Computed values

LiC2HO2 (space group P-1), (010) surface, 9.4 Å film by r2SCAN+rVV10 (remark: doubtful: it includes the strain energy of another functional's geometry) => surface energy per unit area 0.42 J m-2
Sr2Sc2O5 (space group C2/m), (110) surface, 7.7 Å film by DFT-LDA (remark: doubtful: it includes the strain energy of another functional's geometry) => surface energy per unit area 1.17 J m-2
W-Pt compound WPt₅ (space group Cmmm, orthorhombic), (010) surface, thickness t = 11.7 Å by HSE12s (remark: doubtful: it includes the strain energy of another functional's geometry) => surface energy per unit area 1.73 J m-2
Ir-Pt-Sn compound IrPtSn₄ (space group P4/mmm, tetragonal), (101) surface, thickness t = 11.1 Å by HSE (remark: doubtful: it includes the strain energy of another functional's geometry) => surface energy per unit area 0.72 J m-2
AgIn₂PSe₂ (space group I-4m2, tetragonal), (100) surface, thickness t = 8.4 Å by MACE-MPA-0 (machine-learned potential) => surface energy per unit area 0.36 J m-2
Ni-Au-Sn compound NiAuSn₄ (space group P2₁/c, monoclinic), (010) surface, thickness t = 12.7 Å by SevenNet-l3i5 (machine-learned potential) => surface energy per unit area 0.30 J m-2
Hf₂NbCN₂ (space group I4mm, tetragonal), (110) surface, thickness t = 11.2 Å by HSE (remark: doubtful: it includes the strain energy of another functional's geometry) => surface energy per unit area 1.52 J m-2
Ba-Au-In compound BaAuIn₃ (space group I4mm, tetragonal), (100) surface, thickness t = 4.7 Å by r2SCAN+D3(BJ) => surface energy per unit area 0.84 J m-2
TiPd4Al3 (space group R-3m), (11-20) surface, 4.3 Å film by WC (remark: doubtful: it includes the strain energy of another functional's geometry) => surface energy per unit area 1.64 J m-2
Mn-Fe-Ni compound MnFe₂Ni (space group P3m1, trigonal), (11-20) surface, thickness t = 7.3 Å by r2SCAN+rVV10 => surface energy per unit area 2.06 J m-2
ScAsSe (space group Pnma, orthorhombic), (001) surface, thickness t = 13.6 Å by DFT-LDA (remark: doubtful: it includes the strain energy of another functional's geometry) => surface energy per unit area 0.91 J m-2
Ti-In compound TiIn (space group Pmma, orthorhombic), (001) surface, thickness t = 10.2 Å by PET-OMat-S (machine-learned potential) => surface energy per unit area 0.94 J m-2
NaNiO2 (space group Pmmn), (100) surface, 5.6 Å film by GGA-PBEsol => surface energy per unit area 2.14 J m-2
Hf₂ZnSi (hafnium zinc silicide) (space group P2₁/m, monoclinic), (100) surface, thickness t = 9.9 Å by BEEF-vdW (remark: doubtful: it includes the strain energy of another functional's geometry) => surface energy per unit area 1.99 J m-2
Mg-Cu-Zn compound Mg₄CuZn (space group I422, tetragonal), (100) surface, thickness t = 6.5 Å by r2SCAN+D3(BJ) => surface energy per unit area 1.25 J m-2
La₃PdSn₃Ge₂ (lanthanum palladium tin germanide) (space group P-62m, hexagonal), (10-10) surface, thickness t = 6.6 Å by r²SCAN => surface energy per unit area 0.66 J m-2